Computed values

compound, symmetry, system, method, V/N [Å3/atom]
Hf4S7Se, No. 156, -1.5% equibiaxial strain in (0001), r2SCAN+rVV10, 22.1
CsKNO8I, No. 119, +1.2% uniaxial strain parallel to [110], PBE, 19.6